First-principles data

| Compound | Symmetry | Theory | Compression modulus [GPa] |
|---|---|---|---|
| tetragonal TaRuCo2 | P4/mmm, no. 123 | PET-OMat-S (machine-learned potential) | 236 |
| Au4CoAgSn6 | P3m1 | PET-OMat-S (machine-learned potential) | 69 |